Simulation summary

When ordered Ga0.4Al0.6P in Cm is calculated with DFT-PBEsol, the lowest Γ-point phonon frequency excluding acoustic modes (imaginary reported as negative) is 90.41 cm⁻¹, the mean clamped-ion dielectric constant is 9.180 and the isotropically averaged refractive index n(λ → ∞) is 3.030. When CuIrS2 in R-3m is calculated with optB88-vdW, the calculated minimum direct band gap is 1.127 eV.